DFT results

Q: What does r2SCAN+rVV10 give for InGaS2 (Pnma)?
A: The shear modulus μ is 23 GPa and the Young's modulus E is 56 GPa.

Q: What does r2SCAN+rVV10 give for monoclinic Sb2O2ClF (Pc, monoclinic)?
A: The shear modulus μ is 12 GPa and the Young's modulus E is 30 GPa.

Q: What does r²SCAN give for rhombohedral KSnBi (R3m, rhombohedral)?
A: The shear modulus μ is 14 GPa and the Young's modulus E is 34 GPa.

Task: estimate the r2SCAN+rVV10 result for monoclinic InSbSe3 (C2/m, monoclinic).
Answer: shear modulus μ 14 GPa and Young's modulus E 37 GPa

Q: What does r2SCAN+rVV10 give for rhombohedral diyttrium trisulfide (R-3c, rhombohedral)?
A: The shear modulus μ is 28 GPa and the Young's modulus E is 75 GPa.

Q: What does r²SCAN give for tetragonal MgAl3 (P4/mmm, tetragonal)?
A: The shear modulus μ is 36 GPa and the Young's modulus E is 92 GPa.

Task: estimate the r²SCAN result for trigonal Mg2Si2C2O3 (P-3m1, trigonal).
Answer: shear modulus μ 147 GPa and Young's modulus E 351 GPa

Task: estimate the r²SCAN result for monoclinic NaCaLa2Rh4O12 (Pm, monoclinic).
Answer: shear modulus μ 65 GPa and Young's modulus E 174 GPa

Task: estimate the r²SCAN result for orthorhombic Ni2FeO4 (Imma, orthorhombic).
Answer: shear modulus μ 65 GPa and Young's modulus E 176 GPa

Task: estimate the r2SCAN+U result for triclinic La5Mo4O16 (P1, triclinic).
Answer: shear modulus μ 59 GPa and Young's modulus E 155 GPa

Q: What does r²SCAN give for orthorhombic NaZnAlS3 (Pmn21, orthorhombic)?
A: The shear modulus μ is 22 GPa and the Young's modulus E is 58 GPa.

Q: What does r²SCAN give for Ca3SnBr3 (Pm-3m)?
A: The shear modulus μ is 15 GPa and the Young's modulus E is 38 GPa.